## orthorhombic CdIn₂Sn₂Se₂S₆ (Imm2, #44)
HSE06 results
calculated smallest valence-to-conduction band separation at the same k-point: 1.57 eV

## orthorhombic AcSCl (Pnma, #62)
r2SCAN+rVV10 results
atomic volume: 29 Å3/atom

## half-Heusler HfRhSb (F-43m)
r²SCAN results
calculated bandgap energy: 1.2 eV

## grossite CaAl₄O₇, (100)-oriented surface
r²SCAN results
valence band maximum below the vacuum level: 7.3 eV

## orthorhombic BaInI₃ (Pnma, #62)
r²SCAN results
atomic volume: 45 Å3/atom

## monoclinic SnNb₂SeS₄ (P2₁/c, #14)
r2SCAN+rVV10 results
shear modulus of elasticity: 23 GPa
elastic modulus: 58 GPa

## triclinic VS (P1, #1)
r²SCAN results
magnetic moment per atom: 0.0 μB/atom

## tetragonal RbIn₄As₃S₂ (P4̄m2, #115)
r2SCAN+rVV10 results
magnetic moment per atom: 0.0 μB/atom